Calculated properties

Calculations on BaCaHf₂O₆ in I4̄2m with DFT-r2SCAN yield a harmonic mean of the directional hole effective masses of 1.271 mₑ.
Calculations on half-Heusler NiMnSb (+1.2% uniaxial strain along [001]) with DFT-PBEsol yield a net magnetization of 1.33 μB per atom. In the lab, unstrained NiMnSb (C1b, F-43m) shows a saturation moment per atom of 1.28 μB.
With PET-MAD-S 1.6 (machine-learned potential), we obtain for Ni₃Cu₃Sn₂ in Pm (at 9 GPa) a mean atomic volume of 12.4 Å^3/atom.
Calculations on Zn₂GeSiN₄ in P2₁ (+1.5% biaxial strain in the (100) plane) with DFT-PBE yield a strain energy of 5.539 meV atom⁻¹ and a direction-averaged in-plane stress σ_ip (positive for tension) of 5.349 GPa.
Calculations on BN in F-43m (+2.4% uniaxial strain along [110], other dimensions held) with GW (G₀W₀@PBE) yield a theoretical band gap E_g of 5.80 eV. Experimentally, unstrained BN (zinc blende, F-43m) has a band gap of 6.1 eV (indirect).
Calculations on Na₄SeSO₈ in F222 (-3.6% uniaxial strain along [100]) with HSE06+D3(BJ) yield a theoretical direct band gap of 6.060 eV.
With DFT-PBE, we obtain for NbWTe₄ in Pmn2₁ (-1.2% biaxial strain in the (100) plane) a density of states within about 0.4 eV of the Fermi energy of 0.361 states/eV per atom.
Calculations on PtIrNi2Si4 in Pm with MACE-MPA-0 (machine-learned potential) yield a mean atomic volume of 13.6 Å^3/atom.